Simulation summary

We ran rVV10 on ReTe2 (space group P63/mmc) and found that its softest optical mode frequency at q = 0 (negative if unstable) is 20.68 cm⁻¹.

We ran WC on MgHf3C4 (space group Pm-3m, #221) and found that its atomic volume is 12 Å³ per atom.